First-principles data

DFT-PBEsol run on HMgOF in Pmn2_1 finished: calculated E_gap = 4.89 eV